Calculated properties

1. amorphous HfO2 surface with F at an areal density of 6.7 atoms/nm², Cl atom (in Cl3Si; bonded to Si; one of 3 alike) of reacted SiCl4 (split into Cl3Si (on O) and Cl (on Hf)), areal coverage of 0.84 per square nanometer: HSE06 ΔSCF on r2SCAN+rVV10 geometries (remark: its lab check passed, but had no case like this; one small patch, and a learned potential made the glass; the surface is metastable, as it has a lower form; other products may be lower) Cl 2p3/2 BE (vs. E_vac of the adsorbate-free surface, one-point calibration to experiment) 205.65 eV